Calculated properties

| Compound | Symmetry | System | Theory | Remark | Result |
|---|---|---|---|---|---|
| monoclinic Ba2CN2Cl2 | C2/m | - | WC | - | calculated band gap Eg 4.02 eV |
| rhombohedral Ag3TeF | R3 | - | PBEsol | - | V/N 20.6 Å³ per atom |
| hexagonal SrCdOTe | P63mc | - | HSE06 | - | B0 46 GPa |
| BaSrAsI | R3m | - | HSE06 | - | calculated band gap Eg 2.08 eV |
| tetragonal ZrTa5Pt2 | P-4m2 | - | r2SCAN | - | ab-plane electron-phonon resistivity at 300 K 127.8 μΩ cm; phonon-limited resistivity along the c axis at 300 K 90.13 μΩ cm; total EPC strength λ 0.681; 300 K electron mean free path 2.897 nm |
| orthorhombic CdGePSb | I212121 | - | HSE06 | - | V/N 26.7 Å³ per atom |
| Zr6RhSn | Pm-3 | - | PBEsol | - | V/N 20.3 Å³ per atom |
| tetragonal LaTeF | P4/nmm | - | LDA | - | softest optical mode frequency at q = 0 (negative if unstable) 76.17 cm-1 |
| rhombohedral Sr3Sb2O8 | R-3m | - | r2SCAN | - | crystallographic density Dx 5.139 g/cm^3; mean NN distance 2.003 Å; a-axis length 5.928 Å; c-axis lattice parameter 20.21 Å; average distance from the Sb site to its 4 nearest neighbors 1.873 Å |
| Zn2GeO4 | Imma | - | HISS | - | softest optical mode frequency at q = 0 (negative if unstable) 96.56 cm-1 |
| IrAg2CuAl4 | P3m1 | - | HSE06 | - | V/N 15.8 Å³ per atom |
| tetragonal Li2SrTiO4 | I-42m | - | r2SCAN | - | electron effective mass 2.88 m_0 |
| monoclinic SiSSe | C2/m | external pressure of 4 GPa | HSE06+D3 | - | calculated band gap Eg 2.72 eV |
| cubic TiRu3B | Pm-3m | - | MS1 | - | V/N 13.0 Å³ per atom |
| orthorhombic Y2ZnAl | Amm2 | - | r2SCAN | - | V/N 24.2 Å³ per atom |
| orthorhombic KTe | Pbam | (001) in-plane biaxial strain of -1.6% | r2SCAN | without LO-TO splitting | ω_max(Γ) 157 cm-1 |
| Sr2Pd | I4/mmm | - | PBEsol | - | V/N 33.0 Å³ per atom |
| ZrCuGa5 | P4/mmm | - | PET-OMat-S (machine-learned potential) | - | B0 86 GPa |
| rhombohedral Na3TeO3F3 | R3 | external pressure of 3 GPa | HSE06 | - | calculated band gap Eg 4.82 eV |
| hexagonal NaIrS2 | P63/mmc | - | TPSS | - | hole eff. mass (directional harmonic avg.) 1.076 m_0 |
| rhombohedral YAlO3 | R-3c | - | DD-RSH-CAM | - | calculated band gap Eg 8.33 eV |
| rhombohedral CaPdAgZn | R3m | - | SOGGA | - | V/N 19.9 Å³ per atom |
| monoclinic ordered Ga2Se2.5S0.5 | Cm | - | HSE06+D3(BJ) | doubtful | hole eff. mass (directional harmonic avg.) 0.549 m_0 |
| rhombohedral CoNi | R-3m | - | LDA | - | V/N 10.0 Å³ per atom |
| Ga4PBiSb2 | R3m | - | HSE06 | - | N(E) within ~0.2 eV of EF 0.037 states/eV per atom |
| GaAlPSb | P3m1 | - | PBEsol | - | calculated band gap Eg 0.24 eV |
| kesterite Cu2ZnGeTe4 | - | -2% uniaxial strain parallel to [100] | PBEsol | - | V/N 26.4 Å³ per atom |
| tetragonal RhCo2Al3 | P4/mmm | - | r2SCAN | - | net magnetic moment μ 0.10 μ_B/atom |
| RuSn2 | I4/mcm | +2% biaxial strain in the (110) plane | PBEsol | - | N(E) within ~0.2 eV of EF 0.645 states/eV per atom; E(ε) − E(0) 11.22 meV per atom; mean in-plane stress (negative in compression) 4.417 GPa |
| orthorhombic BaFe2PAs | Fmm2 | - | PET-OMat-S (machine-learned potential) | - | largest normal-mode wavenumber at the simulation cell's Brillouin-zone center 397.3 cm-1 |
| cubic RuPt7 | Fm-3m | - | HSE06 | - | V/N 14.9 Å³ per atom |
| Al3GaPAs3 | R3m | - | PBEsol | - | V/N 22.2 Å³ per atom |